Calculated properties

Ba₄Bi₃F₁₇ in R3̄; PBE0; volume 15.8 Å^3/atom